Relaxed structures from a DFT study of a recoiling In atom in InGaAs2; CuAu-ordered zinc blende structure, bonded to 4 As, 144-atom cell at 0 K, 56° from pointing at a bonded neighbour, on a line that passes 1.9 Å from the As atom 4.5 Å ahead

They can include metastable forms, forms that only their symmetry keeps from distorting, and reference structures, such as a clean host or a free molecule. Many lattices were held, and may come from another functional. Learned potentials proposed many of the starting structures, and made any amorphous part.

A supercell after a recoil (72 As, 36 Ga and 36 In atoms), relaxed in r2SCAN:
144
Lattice="12.4592 0 11.8422 0 12.4592 11.8422 -12.4592 0 11.8422" pbc="T T T"
As -1.987 0.099 4.321
As 2.165 0.098 4.3
In -4.064 0.072 5.915
In 0.11 0.074 5.895
In 4.234 0.089 5.887
In 0.09 4.234 5.881
As -4.104 2.154 7.528
As 0.099 2.167 7.506
As 4.242 2.16 7.503
As 0.119 6.326 7.475
Ga -1.994 6.318 8.723
Ga -2.001 1.953 8.77
Ga 2.18 2.145 8.871
Ga 6.309 2.181 8.876
Ga 2.176 6.363 8.879
Ga -6.178 2.002 8.954
As 2.154 0.081 10.245
As 6.315 0.1 10.242
As -6.237 4.194 10.213
As -1.998 4.198 10.205
As 2.219 4.252 10.204
As 6.325 4.258 10.237
As -1.988 8.441 10.204
As 2.247 8.444 10.208
As -2.053 0.033 10.279
As 10.519 0.145 10.279
As -9.939 0.1 10.429
As -6.514 0.078 10.429
In -12.18 0.12 11.742
In -4.273 0.055 11.742
In 0.061 0.054 11.825
In 4.236 0.092 11.838
In 8.405 0.13 11.826
In -4.232 4.083 11.837
In 0.22 4.109 11.839
In -1.996 6.319 11.838
In 0.247 8.558 11.836
In -8.259 4.043 11.936
In 4.271 4.264 11.851
As -8.237 1.801 13.246
As 4.244 2.172 13.432
As 8.401 2.182 13.44
As 4.288 6.377 13.398
As -4.121 2.078 13.462
As 0.072 2.108 13.471
As -4.117 6.318 13.469
As 0.126 6.326 13.47
As 0.129 10.56 13.464
Ga -6.312 2.138 14.721
Ga -10.175 2.157 14.715
Ga 2.32 10.502 14.722
Ga -2.042 2.148 14.794
Ga 2.178 2.145 14.805
Ga 6.323 2.166 14.801
Ga 10.508 2.158 14.767
Ga 6.335 6.328 14.815
Ga -1.951 10.492 14.794
Ga -6.359 6.314 14.903
Ga 2.366 6.324 14.904
Ga -1.997 6.322 14.952
As -6.158 0.082 16.141
As -10.292 4.221 16.14
As -6.159 4.211 16.147
As 10.466 4.235 16.145
As 2.168 8.428 16.148
As 6.299 8.417 16.142
As -2.008 0.082 16.162
As 2.161 0.083 16.173
As 6.304 0.099 16.172
As -2.002 4.206 16.197
As 2.156 4.225 16.171
As 6.308 4.24 16.162
As -6.15 8.414 16.169
As -1.989 8.436 16.199
In -4.105 0.106 17.737
In 8.396 4.21 17.744
In 8.375 8.404 17.725
In 0.067 0.105 17.758
In 4.233 0.09 17.788
In -8.241 4.25 17.758
In 0.088 4.233 17.795
In 4.247 4.212 17.782
In -4.105 4.253 17.776
In -8.243 8.425 17.78
In -4.082 8.405 17.792
In 0.115 8.387 17.777
In 4.248 8.383 17.76
As 8.349 6.314 19.321
As 4.224 10.477 19.345
As 8.368 10.473 19.348
As -4.075 2.166 19.358
As 0.101 2.155 19.377
As 4.225 2.158 19.377
As -8.216 6.327 19.353
As -4.08 6.324 19.373
As 0.088 6.315 19.374
As 4.226 6.309 19.358
As -8.216 10.48 19.375
As -4.094 10.482 19.377
As 0.083 10.474 19.36
Ga 10.468 10.681 20.614
Ga -1.987 2.192 20.706
Ga -1.996 6.319 20.729
Ga 6.293 6.275 20.725
Ga -2.005 10.445 20.707
Ga 2.158 10.461 20.719
Ga 6.286 10.494 20.712
Ga 2.164 2.038 20.803
Ga 2.165 6.275 20.752
Ga -6.158 6.365 20.751
Ga -10.273 10.637 20.793
Ga -6.157 10.601 20.802
As 6.251 8.388 22.048
As -1.981 4.249 22.09
As 2.182 4.198 22.086
As -6.171 8.44 22.086
As -2.01 8.388 22.09
As 2.143 8.382 22.08
In 0.112 4.212 23.679
In -4.059 4.256 23.68
In -4.101 8.425 23.681
In 0.068 8.381 23.681
In 4.198 8.379 23.694
In 8.254 8.539 23.678
In -8.193 8.595 23.774
As -8.215 10.836 25.088
As 4.177 6.264 25.239
As 0.124 2.142 25.273
As -4.068 6.333 25.271
As 0.074 6.303 25.271
As -4.118 10.495 25.275
As 0.065 10.458 25.28
As 4.223 10.47 25.275
As 8.395 10.536 25.314
Ga -1.997 6.32 26.631
Ga -6.279 10.48 26.558
Ga -2.042 10.482 26.608
Ga 2.142 10.476 26.642
Ga 6.287 10.495 26.647
Ga 2.13 6.311 26.655
As -2.003 8.404 27.986
As 2.158 8.4 28
In 0.07 8.429 29.581
As 0.112 10.483 31.211
